Simulation summary

Within r2SCAN, interstitial H in amorphous In-W-Zn oxide (In:W:Zn = 3:1:2) (charge +1, as a hydroxyl whose O is bonded to Zn at 2.15 Å, In at 2.19 Å, In at 2.19 Å, with the next O 1.64 Å from H) (remark: a learned potential made the glass; this method's wavenumbers just missed their lab check) is found to have a harmonic O–H stretch wavenumber of 2978 cm⁻¹, a r(O–H) of 1.002 Å and a Bader charge of H of 0.60 e.